The reaction [C6H4N3]* + Hf(NMe2)4 → NMe2* + [C6H4N3]Hf(NMe2)3* (Hf(NMe2)4 = tetrakis(dimethylamido)hafnium) at a full inhibitor layer of benzotriazole (bound by benzotriazole + OH* → C6H4N3* + H2O; 4.2 per nm²) on amorphous HfO₂ with 6.7 OH per 100 Å² of surface (1.19 nm² periodic slab model) was studied in ωB97M-V//r2SCAN+rVV10 (remark: not checked against measurements; from a constrained structure, not a true saddle; one patch of a glass that a learned potential made), where its apparent barrier (transition state vs. separated reactants) equals 1.41 eV and its activation energy from the adsorbed state equals 2.39 eV.

The reaction Ru(tmm)(CO)3 → Ru(tmm)(CO)2* + CO* (Ru(tmm)(CO)3 = tricarbonyl(trimethylenemethane)ruthenium) at a full inhibitor layer of benzoic acid (bound by PhCOOH → C7H5O2* + ½ H2; 1.9 per nm²), less one molecule per cell, on bare Ru(0001) (1.57 nm² cell) was studied in optB88-vdW//r2SCAN+rVV10 (remark: not checked against measurements; from a constrained structure, not a true saddle), where its apparent barrier (transition state vs. separated reactants) equals -3.13 eV, its activation energy from the adsorbed state equals 0.07 eV and its TS energy on the inhibited surface relative to that on the uninhibited surface, each at its best site equals 0.02 eV.

Within optB88-vdW//r2SCAN+rVV10, the reaction [C2H3O2]* + Ru(PhEt)(Et-chd) → [C2H3O2]Ru(PhEt)* + Et-chd (Ru(PhEt)(Et-chd) = (1-ethyl-1,4-cyclohexadiene)(ethylbenzene)ruthenium) at a full inhibitor layer of acetic acid (bound by AcOH → C2H3O2* + ½ H2; 6.7 per nm²), less one molecule per cell, on bare (111) face of copper (1.48 nm² periodic slab model) (remark: not checked against measurements; from a constrained structure, not a true saddle; the products lie above the transition state) is found to have an apparent barrier (transition state vs. separated reactants) of 0.49 eV.

The reaction RuCpEt(CO)2 → Ru(C5H5)(CO)2* + Et* (RuCpEt(CO)2 = dicarbonyl(cyclopentadienyl)(ethyl)ruthenium) at a full inhibitor layer of acetylacetone (enol) (bound by Hacac → C5H7O2* + ½ H2; 3.4 per nm²) on bare (100) face of TiN (1.78 nm² periodic slab model) was studied in r2SCAN+rVV10 (remark: not checked against measurements; from a constrained structure, not a true saddle), where its apparent barrier (transition state vs. separated reactants) equals 4.34 eV and its TS energy on the inhibited surface relative to that on the uninhibited surface, each at its best site equals 4.67 eV.